Simulation summary

Compound & Functional & Remark & log10 of the upper-bound first-order rate constant (s⁻¹) in the high-pressure limit at 200 °C & log10 of the upper-bound first-order rate constant (s⁻¹) in the high-pressure limit at 300 °C & log10 of the upper-bound first-order rate constant (s⁻¹) in the high-pressure limit at 400 °C \\
\hline
gas-phase reaction TeMe(tBu) → TeMe + tBu & a collision-limit estimate on CCSD(T)//PBE0-D3(BJ) & not checked against measurements; spin-orbit coupling is treated only roughly & -3.5 & 0.4 & 3.2 \\